{"formula": "MoIr5Al4", "sg": "P4/mmm", "case": "(101) surface, 8.6 Å film", "xc": "hybrid DFT (HSE06)", "density of states within about 0.2 eV of the Fermi level [states/eV per atom]": 0.317}
{"formula": "Ag1 Cl6 Fr1 Sn1", "sg": "P312, #149", "xc": "hybrid DFT (HSE06)", "elastic constant C44 [GPa]": 4.86, "Poisson's ratio (Hill average)": 0.359, "longitudinal speed of sound in a polycrystal [km/s]": 2.271, "transverse speed of sound in a polycrystal [km/s]": 1.064, "elastic Debye temperature [K]": 107.7}
{"formula": "Lu5Sn3O", "sg": "Fmmm", "case": "neutral O vacancy, 36-atom cell", "xc": "DFT (r2SCAN)", "density of states within about 0.4 eV of the Fermi level [states/eV per atom]": 0.556}
{"formula": "Cs1 Cu1 F3 (100)", "sg": "I4/mcm, #140", "case": "12.9 Å thin film", "xc": "DFT (PBEsol)", "remark": "doubtful", "density of states within about 0.2 eV of the Fermi level [states/eV per atom]": 0.219}
{"formula": "As1 Nb4 P3", "sg": "Cm, #8", "case": "substitutional Te on the As site (Te_As) (site 1 of 2), 1 in every 4 substituted", "xc": "BEEF-vdW", "remark": "doubtful: it includes the strain energy of another functional's geometry", "substitution energy [eV]": 1.38}
{"formula": "V2MnPd8", "sg": "C2/m", "case": "(100) surface, 13.2 Å film", "xc": "SevenNet-l3i5 (machine-learned potential)", "surface energy [J/m²]": 1.61}
{"formula": "Hf1 S1 Se3 Zr1", "case": "neutral Zr vacancy (V_Zr) in a sheet, 48-atom simulation cell", "xc": "HISS", "remark": "doubtful", "ionization potential [eV]": 6.72}
{"formula": "Mg1 Ni1 P1", "sg": "P4/nmm, #129", "xc": "SCAN+rVV10", "remark": "doubtful: it includes the strain energy of another functional's geometry", "formation energy [eV per atom]": -0.65}